Computed values

formula; symmetry; system; theory; remark; defect formation enthalpy ΔHf [eV]
spinel CdCr2Se4; Fd-3m; neutral Cr vacancy (V_Cr), 28-atom supercell, referenced to the pure elements; revTPSS; doubtful: it includes the strain energy of another functional's geometry; 3.31
TiMoSe4; P-6m2; neutral Ti vacancy (V_Ti), 24-atom supercell, referenced to the pure elements; PBE+D3(BJ); -; 4.71
CdHgS2; P-4m2; neutral Hg vacancy (V_Hg), 32-atom supercell, referenced to the pure elements; PBEsol; -; 2.73
K4ZnAs2; R-3m; neutral K vacancy (V_K) (10-fold site), 28-atom supercell, referenced to the pure elements; PW91; doubtful: it includes the strain energy of another functional's geometry; 1.89
WSTe; P-6m2; neutral antisite W on the Te sublattice (W_Te) (site 2 of 2), 36-atom supercell, referenced to the pure elements; MACE-MPA-0 (machine-learned potential); doubtful: it includes the strain energy of another functional's geometry; 3.20
GaBP2; R3m; neutral antisite Ga on the P sublattice (Ga_P) (next to 3 B and 1 Ga), 28-atom supercell under +1.6% (0001) biaxial strain ({111} of the parent cubic lattice), pure-element chemical potentials; PBE; -; 1.62
c-Si; -; neutral F interstitial (F_i), 32-atom supercell, referenced to the pure elements; PBE; doubtful: it includes the strain energy of another functional's geometry; -1.28
PdAu; R-3m; neutral H interstitial (H_i), Au-rich limit, 32-atom supercell; optB88-vdW; doubtful: it includes the strain energy of another functional's geometry; -0.13
enargite-type Cu3PS4; -; neutral antisite S on the Cu sublattice (S_Cu) (site 2 of 2), 32-atom supercell, referenced to the pure elements; TPSS; doubtful: it includes the strain energy of another functional's geometry; 1.94
Ga2AlN2As; P3m1; neutral As vacancy (V_As), 24-atom supercell, referenced to the pure elements; r2SCAN; doubtful: it includes the strain energy of another functional's geometry; -1.00
AlB2N3; Cm; neutral N vacancy (V_N) (next to 1 B), 30-atom supercell, referenced to the pure elements; MACE-MPA-0 (machine-learned potential); -; 4.28
VWSi2C4; P3m1; neutral C vacancy (next to 3 Si and 1 V), 32-atom cell, from the pure elements; r2SCAN; doubtful: it includes the strain energy of another functional's geometry; 2.50
Sc2ZrAs2Se2; Pmmm; neutral antisite Se on the As sublattice (Se_As) (4-fold site), 28-atom supercell, referenced to the pure elements; LDA; -; -1.43
TaNb3C4; P-6m2; neutral B interstitial (B_i), 32-atom supercell, referenced to the pure elements; PBEsol; -; 2.15
Ge3Si7; Cm; neutral Si vacancy (V_Si) (site 2 of 7), Si-rich limit, 30-atom supercell; PBE; -; 3.41
O3-NaTiO2; R-3m; neutral antisite Ti on the Na sublattice (Ti_Na), 28-atom supercell, referenced to the pure elements; PET-OMat-S (machine-learned potential); -; 0.82
PdSe2; Pbca; neutral antisite Pd on the Se sublattice (Pd_Se), Se-rich limit, 24-atom supercell; optB88-vdW; doubtful: it includes the strain energy of another functional's geometry; 1.31
HfSSe; Pm; neutral native Hf interstitial (Hf_i), 24-atom supercell, referenced to the pure elements; optB88-vdW; doubtful: it includes the strain energy of another functional's geometry; -1.08
Ag5Pb2O6; P-31m; neutral N interstitial (N_i), 26-atom supercell, referenced to the pure elements; PET-OMat-S (machine-learned potential); -; 2.54
CuPt-ordered InGaAs2; -; neutral In vacancy (V_In), 28-atom supercell, referenced to the pure elements; LDA; doubtful: it includes the strain energy of another functional's geometry; 3.16
Ge2BiSb3Te8; Pm; neutral Cu interstitial, 28-atom cell, from the pure elements; AM05; doubtful: it includes the strain energy of another functional's geometry; 0.91
Ba2PCl; R-3m; neutral P-on-Cl antisite, 28-atom cell, from the pure elements; MACE-MPA-0 (machine-learned potential); -; 2.93
Ag3Al5; Amm2; neutral Al-on-Ag antisite (next to 4 Ag and 8 Al), 32-atom cell, Al-rich; PBEsol; -; 0.03
Li2FeNiO4; I-4m2; neutral antisite Ni on the Fe sublattice (Ni_Fe), 32-atom supercell, referenced to the pure elements; PBEsol; -; 1.00